Calculated properties

1. orthorhombic AlCu$_{3}$Ti$_{2}$ (space group Cmmm, orthorhombic): PBEsol density of states within about 0.2 eV of the Fermi level 0.773 states/eV per atom, spin polarisation near the Fermi level 6.39 %, largest spin moment on one atom 0.473 μB